Simulation summary

Task: estimate the PET-OMAD-S (machine-learned potential) result for HfZr [Cmmm] (remark: without LO-TO splitting).
Answer: highest Γ-point phonon frequency 126 cm⁻¹

Task: estimate the DFT-PBE result for Nb5Mn5Si6 [P31m, #157].
Answer: V/N 14.4 A^3/atom

Q: What does PBE+D3 give for ZnSnO3 [R32, #155] (on the lattice of CdSnO3)?
A: The directional harmonic mean hole mass ⟨1/m_h*⟩⁻¹ is 2.435 m_e.

Q: What does DFT (r2SCAN) give for Pb3SnTe4 [P4/mmm]?
A: The calculated minimum direct band gap is 0.627 eV.